r2SCAN predicts that the (0001) surface of ScGaO3 (R-3) has an E_surf of 1.19 J/m².
r2SCAN+U gives a (010)-oriented surface of lepidocrocite (FeO(OH)) (Cmc21) an E_surf of 0.34 J/m². Measurements on FeO(OH) (lepidocrocite (γ), Cmcm) find a mean surface energy of 0.62 J/m² (surface enthalpy, unhydrated surface).
r2SCAN+rVV10 gives a (102)-oriented K2Zn(NH2)4 surface (P-1) an E_surf of 0.28 J/m².
r2SCAN gives a (100)-oriented Ca2NH surface (Fd-3m) an E_surf of 0.67 J/m².
r2SCAN gives the (103) surface of Ir3Si (I4/mcm) an E_surf of 2.75 J/m².
r2SCAN predicts that a (221)-oriented filled β-Mn-type Mo3Pd2N surface has an E_surf of 2.47 J/m².
r2SCAN gives a (201)-oriented Ti3NbC4 surface (Cmmm) an E_surf of 1.64 J/m².
r2SCAN gives a (201)-oriented Sc3GaS surface (Pnma) an E_surf of 1.36 J/m².
r2SCAN predicts that the (310) surface of Zr3Si (P42/n) has an E_surf of 1.96 J/m².
r2SCAN+rVV10 gives a (411)-oriented Sr2Al2O5 surface (Ima2) (remark: may be polar) an E_surf of 1.50 J/m².
r2SCAN gives a (111)-oriented pyrite-type PbO2 surface an E_surf of 0.86 J/m².
r2SCAN predicts that a (111)-oriented Nb2NiSi2 surface (P4/mbm) (no spin) has an E_surf of 2.14 J/m².
PBEsol gives a (010)-oriented CaNiIn4 surface (Cmcm) (no spin) an E_surf of 0.87 J/m².
r2SCAN+rVV10 predicts that a (100)-oriented Rh2Pt7 surface (C2/m) has an E_surf of 2.52 J/m².
r2SCAN predicts that a (010)-oriented Tb2TeS2 surface (Immm) has an E_surf of 0.44 J/m².
r2SCAN predicts that a (101)-oriented ordered In0.5Al0.5Bi surface (I-42d) has an E_surf of 0.47 J/m².
r2SCAN gives a (0001)-oriented Ca3SnTe4 surface (R-3m) an E_surf of 0.28 J/m².
r2SCAN gives a (001)-oriented Mg4Ag3 surface (I4/mmm) an E_surf of 0.77 J/m².
r2SCAN gives the (131) surface of C49 HfSi2 (Cmcm) an E_surf of 1.60 J/m².
r2SCAN+rVV10 predicts that a (331)-oriented Cs2HgTe surface (Fm-3m) (remark: perhaps lowered by a distortion) has an E_surf of 0.27 J/m².
r2SCAN gives a (001)-oriented Zr2Ge surface (I4/mcm) an E_surf of 2.01 J/m².
r2SCAN gives a (10-10)-oriented Li2BaPb3 surface (P6/mmm) an E_surf of 0.45 J/m².
r2SCAN+D4 predicts that the (100) surface of SiSe (Pnma) has an E_surf of 0.39 J/m².
r2SCAN predicts that a (02-21)-oriented Nb2CuAl3 surface (R-3m) has an E_surf of 2.25 J/m².
r2SCAN predicts that the (0001) surface of Ta2Fe3Ge (P63/mmc) has an E_surf of 2.65 J/m².
r2SCAN predicts that a (311)-oriented Cd2Ru2O7 surface (Fd-3m) (remark: may be polar) has an E_surf of 1.49 J/m².
r2SCAN predicts that the (11-1) surface of Cr5S8 (C2/m) has an E_surf of 0.54 J/m².
r2SCAN+rVV10 gives a (0001)-oriented MgAl2S4 surface (R-3m) an E_surf of 0.12 J/m².
r2SCAN gives the (11-1) surface of Sr2Rh2Al (C2/c) an E_surf of 0.79 J/m².
r2SCAN gives a (110)-oriented Cd2BeTe3 surface (Cmc21) an E_surf of 0.26 J/m².
r2SCAN predicts that the (100) surface of AgCu2AsTe4 (I-4) has an E_surf of 0.29 J/m².
r2SCAN+rVV10 predicts that the (10-17) surface of ScInS3 (R3m) has an E_surf of 0.66 J/m².